First-principles data

crystal  space group  system  functional  result
orthorhombic SrCuOSe  Cmcm, no. 63  -  DFT-PBEsol  heat of formation -1.29 eV/atom
hexagonal Ni2AsSb  P-6m2, no. 187  +3% uniaxial strain along [11-20]  DFT-PBEsol  computed E_gap 0.00 eV
rhombohedral SrSc2SnO6  R32, no. 155  at 12 GPa  r2SCANh  computed E_gap 2.61 eV
trigonal ZrTiMoN3  P3m1, no. 156  -  MACE-MPA-0 (machine-learned potential)  C44 128.0 GPa
alpha-Ga2O3  R-3c, no. 167  -1.6% biaxial strain in the (0001) plane  MACE-MPA-0 (machine-learned potential)  elastic strain energy 6.918 meV/atom; mean biaxial stress (tension positive) -7.124 GPa
tetragonal GeSc2Se2Te2  I-4m2, no. 119  +0.75% uniaxial strain along [100]  DFT (r2SCAN)  hole conductivity effective mass (directional harmonic mean) 0.415 m₀; elastic strain energy 0.538 meV/atom; uniaxial stress (tension positive) 0.916 GPa
orthorhombic Ta4Si3Ge  Cmmm, no. 65  -  DFT (LDA)  atomic volume 15.4 Å3/atom
tetragonal SrPbTi2O6  I-42m, no. 121  -  DFT-PBE  cell parameter a 5.586 angstrom; lattice parameter c 7.927 angstrom; mass density 6.533 g/cm³; mean distance to the closest neighbouring atom 2.124 angstrom; minimum first-shell distance around Ti 1.980 angstrom; longest Ti bond length in the first coordination shell 1.982 angstrom
monoclinic Ge3Si5  Cm, no. 8  +2% uniaxial strain along [100]  DFT-PBEsol  cell parameter a 13.18 angstrom; lattice parameter b 3.893 angstrom; lattice parameter c 6.723 angstrom; mass density 3.507 g/cm³; mean distance to the closest neighbouring atom 2.373 angstrom; minimum first-shell distance around Si 2.348 angstrom
trigonal CdGeNSb  P3m1, no. 156  on the lattice of CdTiNSb  PET-OMat-S (machine-learned potential)  minimum optical phonon frequency ω_min at the Γ point (imaginary modes negative) 56.30 cm⁻¹
TiSnS2Se2  P3m1  -  PET-OMat-S+D3(BJ) (machine-learned potential)  C44 5.28 GPa
tetragonal SiSeH2  P4/mmm, no. 123  -  SCAN  heat of formation 0.24 eV/atom
trigonal CaGeMoO6  P312, no. 149  -  DFT-PBE  atomic volume 12.8 Å3/atom
trigonal Sr2ZrHfS6  P-3m1, no. 164  -  DFT-PBE  heat of formation -1.68 eV/atom
orthorhombic In5GaN6  Pmm2, no. 25  -  MACE-MPA-0 (machine-learned potential)  heat of formation -0.02 eV/atom
2H-CuInO2  P63/mmc, no. 194  +3% uniaxial strain along [0001], other dimensions held  DFT-PBEsol  uniaxial stress (tension positive) 9.445 GPa